{"formula": "α-In2Se3-type monolayer In2S2Se (S-In-S-In-Se, bottom to top)", "case": "polar structure (tetrahedral metal below), homogeneous reversal with the lattice fixed, starting from tetrahedral metal below and octahedral above, s is the all-atom path length", "xc": "r²SCAN+rVV10", "remark": "not checked against measurements", "electrostatic potential step at s = 4.89 Å (vacuum above minus below) [V]": 1.73}